Crystal; Case; Functional; on-site IFC of H (softest axis) [eV/Å²]; Intermediate principal value of the onsite force-constant tensor Φ_ii of the hydrogen atom [eV/Å²]; on-site IFC of H (stiffest axis) [eV/Å²]
zinc-blende BP; H atom occupying a P lattice site (H_P), net charge +2, off-centre H in the optimised geometry; r2SCAN; 2.3; 2.3; 15.7